crystal	case	functional	remark	result
amorphous In-Zn-O with In:Zn = 5:1	O atom (bonded to 3 In and 1 Zn; 3.66 Å from the defect) at interstitial H (charge +1; as a hydroxyl; nearest metals In at 2.6 Å, In at 2.7 Å, In at 2.8 Å, In at 2.9 Å and In at 3.0 Å)	HSE06 on r2SCAN geometries	such values missed their lab check; a learned potential made the glass	quadrupole coupling C_Q of ¹⁷O -2.21 MHz
amorphous In-Ga-O with In:Ga = 1:5	O atom (bonded to 1 In and 2 Ga; 3.89 Å from the defect) at interstitial H (charge -1; as a hydroxyl; nearest metals Ga at 2.6 Å, Ga at 2.6 Å, Ga at 2.8 Å, Ga at 2.8 Å and In at 3.0 Å)	LAK on r2SCAN geometries	such values missed their lab check; a learned potential made the glass; the structure isn't a minimum in HSE06; metals trap two of the electrons, and in HSE06 such forms are almost never as stable as charge +1; includes a lasting rearrangement of the glass	quadrupole coupling C_Q of ¹⁷O 4.63 MHz
amorphous In-Ga-O with In:Ga = 1:2	O atom (bonded to 2 In and 1 Ga at 1.80 to 2.16 Å), pristine, quenched model 4	r2SCAN with semicore states	such values missed their lab check; a learned potential made the glass	quadrupole coupling C_Q of ¹⁷O 4.30 MHz
amorphous In-Zn-O with In:Zn = 1:5	O atom (bonded to 2 In and 2 Zn; 2.98 Å from the defect) at an O vacancy holding two H (charge 0; as two H on metals; the missing O was bonded to 4 Zn; nearest metals Zn at 1.9 Å, Zn at 1.9 Å, Zn at 2.3 Å, Zn at 2.4 Å and Zn at 3.1 Å)	LAK on r2SCAN geometries	such values missed their lab check; a learned potential made the glass	quadrupole coupling C_Q of ¹⁷O 2.81 MHz
amorphous phase of In-Ga-Zn-O with 1:3:6 cation stoichiometry	O atom (bonded to 1 In, 1 Ga and 1 Zn at 1.82 to 2.21 Å), pristine, quenched model 6	LAK on r2SCAN geometries	such values missed their lab check; a learned potential made the glass	quadrupole coupling C_Q of ¹⁷O 3.40 MHz
amorphous In-Ga-O with In:Ga = 1:1	O atom (bonded to 1 In and 2 Ga; 2.50 Å from the defect) at interstitial H (charge -1; as a hydroxyl; nearest metals Ga at 2.3 Å, Ga at 2.5 Å, In at 2.6 Å, Ga at 2.6 Å and In at 2.9 Å)	HSE06 on r2SCAN geometries	such values missed their lab check; a learned potential made the glass; metals trap two of the electrons, and in HSE06 such forms are almost never as stable as charge +1; includes a lasting rearrangement of the glass	quadrupole coupling C_Q of ¹⁷O 4.99 MHz
amorphous In-Ga-Zn oxide (In:Ga:Zn = 3:2:1)	O atom (bonded to 3 In and 1 Zn; 3.98 Å from the defect) at interstitial H (charge -1; as H on metal; nearest metals In at 1.9 Å, In at 2.2 Å, In at 2.7 Å, In at 2.8 Å and Ga at 2.9 Å)	r2SCAN	such values missed their lab check; a learned potential made the glass; usually not the lowest form at this charge	quadrupole coupling C_Q of ¹⁷O 2.01 MHz; field-gradient asymmetry η 0.35
glassy Ga2O3	O atom (bonded to 3 Ga; 3.39 Å from the defect) at an O vacancy (charge 0; the missing O was bonded to 3 Ga; nearest metals Ga at 1.6 Å, Ga at 1.6 Å, Ga at 2.7 Å, Ga at 3.1 Å and Ga at 3.6 Å)	HSE06 on r2SCAN geometries	such values missed their lab check; a learned potential made the glass	quadrupole coupling C_Q of ¹⁷O 6.45 MHz
amorphous phase of In-Ga-Zn-O with 5:1:6 cation stoichiometry	O atom (bonded to 2 In and 2 Zn; 3.42 Å from the defect) at an O vacancy with one H 3.3 Å away (charge -1; as H on metal; the missing O was bonded to 2 In and 2 Zn; the metals nearest to the vacant site are In at 1.6 Å, Zn at 1.8 Å, Zn at 2.0 Å, Zn at 2.3 Å and Zn at 3.6 Å)	r2SCAN	such values missed their lab check; a learned potential made the glass; it may ionize in a larger cell; metals trap two of the electrons, and in HSE06 such forms are almost never as stable as charge +1	quadrupole coupling C_Q of ¹⁷O 1.14 MHz; field-gradient asymmetry η 0.78
amorphous In-Ga-O with In:Ga = 3:1	O atom (bonded to 4 In; 2.98 Å from the defect) at an O vacancy (charge 0; the missing O was bonded to 3 In; nearest metals In at 1.6 Å, In at 1.8 Å, In at 2.3 Å, Ga at 3.6 Å and In at 3.8 Å)	r2SCAN	such values missed their lab check; a learned potential made the glass	quadrupole coupling C_Q of ¹⁷O 0.89 MHz; field-gradient asymmetry η 0.35
amorphous Ga-Zn-O with Ga:Zn = 5:1	O atom (bonded to 1 Ga and 3 Zn at 1.79 to 2.38 Å), pristine, quenched model 6	LAK on r2SCAN geometries	such values missed their lab check; a learned potential made the glass	quadrupole coupling C_Q of ¹⁷O -3.52 MHz
amorphous InGaZnO4 quenched at 3 K/ps	O atom (bonded to 1 In, 1 Ga and 2 Zn; 2.68 Å from the defect) at an O vacancy holding one H (charge -1; as H on metal; the missing O was bonded to 3 Ga; nearest metals Ga at 1.7 Å, Ga at 2.0 Å, Ga at 2.2 Å, Ga at 3.0 Å and Zn at 3.3 Å)	LAK on r2SCAN geometries	such values missed their lab check; a learned potential made the glass; metals trap two of the electrons, and in HSE06 such forms are almost never as stable as charge +1	quadrupole coupling C_Q of ¹⁷O -2.20 MHz
amorphous phase of In-Ga-Zn-O with 1:4:1 cation stoichiometry	O atom (bonded to 2 Ga and 1 Zn; to 3 Ga and 1 Zn without the defect; 2.70 Å from the defect) at an O vacancy (charge +2; the missing O was bonded to 2 Ga and 1 Zn; nearest metals Zn at 2.0 Å, Ga at 2.4 Å, Ga at 3.0 Å, Zn at 3.5 Å and In at 3.6 Å)	r2SCAN	such values missed their lab check; a learned potential made the glass	quadrupole coupling C_Q of ¹⁷O 4.81 MHz; field-gradient asymmetry η 0.59
amorphous phase of In-Ga-Zn-O with 2:3:1 cation stoichiometry	O atom (bonded to 2 In and 1 Ga; 3.03 Å from the defect) at an O vacancy holding one H (charge +1; as H on metal; the missing O was bonded to 1 In and 2 Ga; nearest metals Ga at 1.8 Å, In at 1.9 Å, Ga at 2.8 Å, Ga at 3.3 Å and Ga at 3.4 Å)	HSE06 on r2SCAN geometries	such values missed their lab check; a learned potential made the glass	quadrupole coupling C_Q of ¹⁷O 5.07 MHz
amorphous Ga-Zn-O with Ga:Zn = 2:1	O atom (bonded to 3 Ga at 1.79 to 2.08 Å), pristine, quenched model 4	r2SCAN with semicore states	such values missed their lab check; a learned potential made the glass	quadrupole coupling C_Q of ¹⁷O 4.67 MHz
amorphous phase of In-Ga-Zn-O with 3:1:1 cation stoichiometry	O atom (neighbours Ga at 1.92 Å (which has 5 O), In at 2.10 Å (5 O), In at 2.15 Å (6 O); 2.5 Å from the defect) at an O vacancy holding one H (charge -1; as H on metal; the missing O was bonded to 2 In and 1 Ga; nearest metals In at 2.0 Å, Ga at 2.2 Å, In at 2.3 Å, In at 3.4 Å and Ga at 3.6 Å)	HSE06 on r2SCAN geometries	such values missed their lab check; a learned potential made the glass; metals trap two of the electrons, and in HSE06 such forms are almost never as stable as charge +1	quadrupole coupling C_Q of ¹⁷O 4.04 MHz; field-gradient asymmetry η 0.18